HSE06 on r2SCAN geometries predicts that an O atom (bonded to 4 In; to 3 In without the defect; 1.92 Å from the defect) at an O vacancy (charge +2; the missing O was bonded to 4 In; nearest metals In at 2.3 Å, In at 2.4 Å, In at 2.5 Å, In at 2.8 Å and In at 3.0 Å) in amorphous In-Ga-O with In:Ga = 2:1 (remark: such values missed their lab check; a learned potential made the glass) has a C_Q(¹⁷O) of -3.66 MHz.

rev-vdW-DF2 predicts that the N2H4* → 2 NH2* step on Rh(111) bearing an adlayer of 9.9 CO/nm² (1.01 nm² cell) has a N–N distance at the transition state (breaking bond) of 2.44 angstrom, an absolute value of the transition-state imaginary frequency, frozen slab of 252 1/cm, a net Bader charge of the adsorbate at the transition state of -0.09 e and a ZPE correction to the forward barrier of -0.18 eV.

rev-vdW-DF2 predicts that atomic Cl on PtSi(011), Si termination, axis convention b < a < c, precovered by 10.1 Si per nm² (1.58 nm² cell) (remark: this method missed its lab check on clean surfaces) has a binding energy to the surface (negative if bound) of -3.72 eV and an E_ads − E_ads(clean surface), positive if weaker of 0.10 eV.

r2SCAN+rVV10//rev-vdW-DF2 predicts that Al(CH3)3* dissociation to Al(CH3)2* + CH3* on CH3-precovered Mo(321) (7.2 CH3 nm⁻²) (1.11 nm² cell) (remark: the same calculation in rev-vdW-DF2 missed its lab check on clean surfaces' barriers; the saddle has no imaginary mode on a rigid slab; the layer rearranges into a higher form than its reference, and a lower one may exist; the search may have missed a lower arrangement of the layer) has an Ea,app (from the gas-phase reactant) of 0.01 eV.

PBEsol gives hexagonal AuSn (P6_3/mmc, No. 194) (NiAs-type structure, in shear on (0001) along [2-1-10], other stresses relaxed) (remark: the same calculation in r2SCAN missed its lab check; in r2SCAN an instability sets in before the peak) an ideal shear strength τ_max (first peak of true stress vs. strain) of 4.87 GPa.

ωB97M-V/SMD//B3LYP-D4 predicts that the aqueous cleavage of the In-N bond of In(OH)F(H2O)-NHIn(OH)2(H2O) (a cluster model of InN) by H2O2 (keeping its O-O bond) (3 further explicit waters, etchant at 1 mol/L, a path on which the metal first binds the new group) (remark: this method missed its lab check; the change with temperature is unreliable; the metal has fewer neighbors than in many solids, so may react far more easily than its film; the metal may hold too few waters; ωB97M-V's barriers on metals are below measured ones; forms with a further bridge, which can be much lower, were left out) has a maximum Gibbs energy rise from the reactants or any on- or off-path minimum to a later transition state at 80 °C of 70.9 kJ/mol and a per-bond log10 TST rate (rate in s⁻¹) for 1 M etchant at T = 80 °C of 2.4.

DD-r2SCAN predicts that the Sc_Al-Hf_Al associate in w-aluminium nitride (in its lowest form at each charge) (remark: not checked against measurements) has a P_min (q = -1, EF at VBM), lowest principal value of the elastic dipole tensor Pij (P > 0 for expansion) of 7.6 eV, a middle eigenvalue of the elastic dipole tensor, charge state -1, EF at the valence band maximum (positive for lattice expansion) of 33.2 eV and a highest principal component of the elastic dipole tensor, P_max (charge state -1, Fermi level at the valence band maximum, positive for expansion of the host) of 33.5 eV.

rev-vdW-DF2 predicts that Ta(NH)I3(a) + H(a) → Ta(NH)I2(a) + HI(a) on an ε-TaN(10-11) slab terminated by N atoms (remark: the barrier may be far too high, as the path may not begin at the reactant's lowest pose) has a TS Ta···I distance (bond cleavage) of 4.53 angstrom, an iodine-hydrogen distance in the activated complex (bond being formed) of 1.73 angstrom, an absolute value of the transition-state imaginary frequency, frozen slab of 601 1/cm, a net Bader charge of the adsorbate at the transition state of -0.41 e and a ZPE correction to the forward barrier of -0.08 eV.